[r2SCAN] K₃LiPd₂O₆ [#12]: nearest-neighbour Pd–O distance = 2.04 Å, nearest-neighbour Li–O distance = 2.14 Å, nearest-neighbour K–O distance = 2.58 Å
[r2SCAN] BaAg₂Zn [#160]: magnitude of e²qQ/h at the Zn site = 21.1 MHz, highest pure quadrupole resonance frequency of zinc = 6.32 MHz
[HSE06] Na₂BeGeAs₂ [#156]: calculated bandgap = 1.57 eV
[r2SCAN] LaMg₂Pd₉ [#123]: absorption cross section per unit volume of a small sphere in water from 400 to 700 nm = 16 μm²/μm³, absorption cross section per unit volume of a small sphere in water from 700 to 1350 nm = 6.6 μm²/μm³
[r²SCAN+rVV10] TiTa₂Te₆ [#12]: EFG Vzz (Ti) = -3.61 ×10²¹ V/m², quadrupole asymmetry parameter for titanium = 0.43, magnitude of e²qQ/h at the Ti site = 21.5 MHz, highest pure quadrupole resonance frequency of titanium = 4.53 MHz, EFG Vzz (Ta) = -17.7 ×10²¹ V/m², quadrupole asymmetry parameter for tantalum = 0.36
[r2SCAN] Ru₂Rh₉Pt [#123]: stiffness coefficient c11 = 462 GPa, stiffness coefficient c12 = 209 GPa, stiffness coefficient c13 = 203 GPa, stiffness coefficient c33 = 456 GPa, stiffness coefficient c44 = 196 GPa, stiffness coefficient c66 = 209 GPa
[r2SCAN] MnAu₂ [#63]: EFG Vzz (Mn) = 0.74 ×10²¹ V/m², quadrupole asymmetry parameter for manganese = 0.86, magnitude of e²qQ/h at the Mn site = 5.94 MHz, highest pure quadrupole resonance frequency of manganese = 1.61 MHz
[r2SCAN] VMn₅Al₄ [#123]: stiffness coefficient c11 = 123 GPa, stiffness coefficient c12 = 78.5 GPa, stiffness coefficient c13 = 71.3 GPa, stiffness coefficient c33 = 129 GPa, stiffness coefficient c44 = 116 GPa, stiffness coefficient c66 = 114 GPa